Calculations on MoC on 2.8 nm HfO2 and 0.7 nm SiO2, cap plane with 1 Al, oxygen plane with 3 vacant, contact plane with 4 vacant, second plane with 1 N with PBE yield a V_th of 0.632 V, a log10 of the gate leakage J_leak of -10.8 A/cm², a channel charge density of 0.778 10¹²/cm², an effective WF of 4.85 eV and an ideal work of separation of 7.55 J/m2. With drift-diffusion with the PBEsol barrier (HSE06 oxide band edges), we obtain for TiC on 1.8 nm HfO2 and 0.7 nm SiO2, cap plane with 1 Si, oxygen plane with 2 N, contact plane with 4 Hf a V_th of -0.382 V. Calculations on the WC–HfO₂–SiO₂ heterostructure with 1.4 nm of HfO₂, 0.7 nm of SiO₂ and an oxygen plane hosting 3 N with drift-diffusion with the PBEsol barrier (HSE06 oxide band edges) yield a V_th of 0.135 V and a channel charge density of 9.47 10¹²/cm². Calculations on the TiN/2.9 nm HfO₂/0.4 nm SiO₂ gate stack (cap plane: 1 Al + 1 Y, contact plane: 1 Pd + 1 Ru) with drift-diffusion with the PBEsol/HSE06 barrier yield a V_th of 0.356 V and a channel charge density of 5.43 10¹²/cm². Calculations on HfN on 1.8 nm HfO2 and 0.7 nm SiO2, oxygen plane with 1 N, second plane with 2 O with LDA yield a V_th of -0.0820 V, a log10 of the gate leakage J_leak of -2.26 A/cm², a channel charge density of 12.5 10¹²/cm², an effective WF of 4.12 eV and an ideal work of separation of 6.33 J/m2. Calculations on the NbN-gated stack (high-k: 1.4 nm HfO₂, IL: 0.8 nm SiO₂) incorporating 1 C and 2 N (O plane), 3 Hf and 1 Y (contact plane) and 4 C (second plane) with drift-diffusion with the PBEsol barrier (HSE06 oxide band edges) yield a V_th of -0.117 V.